First-principles data

delafossite CuInO2 (space group R-3m)
functional: r²SCAN
Cu phonon band center: 160 cm^-1
In phonon band center: 172 cm^-1
O phonon band center: 457 cm^-1

C2H5CdN3O5S (space group P-1)
functional: r²SCAN+rVV10
Cd phonon band center: 120 cm^-1
C phonon band center: 892 cm^-1
O phonon band center: 469 cm^-1
N phonon band center: 750 cm^-1
H phonon band center: 1679 cm^-1
S phonon band center: 673 cm^-1

Na2Pd3O4 (space group #71)
functional: r²SCAN
Na phonon band center: 209 cm^-1
Pd phonon band center: 198 cm^-1
O phonon band center: 452 cm^-1

Cs2NiP2S6 (space group #14)
functional: r²SCAN+rVV10
Cs phonon band center: 54 cm^-1
Ni phonon band center: 145 cm^-1
P phonon band center: 419 cm^-1
S phonon band center: 233 cm^-1

Ca3SbN (space group Pm-3m)
functional: r²SCAN
Ca phonon band center: 183 cm^-1
Sb phonon band center: 96 cm^-1
N phonon band center: 378 cm^-1

La3AlCrSe7 (space group P1)
functional: r²SCAN+rVV10
La phonon band center: 103 cm^-1
Al phonon band center: 321 cm^-1
Cr phonon band center: 163 cm^-1
Se phonon band center: 136 cm^-1

CoAuO2 (space group #166)
functional: r²SCAN+U
Co phonon band center: 347 cm^-1
Au phonon band center: 118 cm^-1
O phonon band center: 538 cm^-1

shimazakiite-4O (Ca2B2O5)
functional: r²SCAN
Ca phonon band center: 226 cm^-1
B phonon band center: 903 cm^-1
O phonon band center: 492 cm^-1

CsK4I5 (space group Immm)
functional: r²SCAN+rVV10
Cs phonon band center: 61 cm^-1
K phonon band center: 98 cm^-1
I phonon band center: 54 cm^-1

MoOF4 (space group #14)
functional: r²SCAN+rVV10
Mo phonon band center: 283 cm^-1
O phonon band center: 467 cm^-1
F phonon band center: 326 cm^-1

Na2HfCl6 (space group #148)
functional: r²SCAN+rVV10
Na phonon band center: 156 cm^-1
Hf phonon band center: 119 cm^-1
Cl phonon band center: 175 cm^-1

AgSc5Se8 (space group F-43m)
functional: r²SCAN+rVV10
Ag phonon band center: 89 cm^-1
Sc phonon band center: 202 cm^-1
Se phonon band center: 140 cm^-1

CaMn3O(PO4)3 (space group #11)
functional: r²SCAN+U
Ca phonon band center: 186 cm^-1
Mn phonon band center: 267 cm^-1
P phonon band center: 639 cm^-1
O phonon band center: 503 cm^-1

NaMg2(SO3)2(OH)·H2O (space group #2)
functional: r²SCAN+rVV10
Na phonon band center: 158 cm^-1
Mg phonon band center: 323 cm^-1
H phonon band center: 1713 cm^-1
S phonon band center: 512 cm^-1
O phonon band center: 458 cm^-1

BiNiB3O7 (space group #39)
functional: r²SCAN+U
Bi phonon band center: 103 cm^-1
Ni phonon band center: 246 cm^-1
B phonon band center: 820 cm^-1
O phonon band center: 562 cm^-1

CuGaTeSe (space group #160)
functional: r²SCAN+rVV10
Cu phonon band center: 144 cm^-1
Ga phonon band center: 143 cm^-1
Te phonon band center: 126 cm^-1
Se phonon band center: 134 cm^-1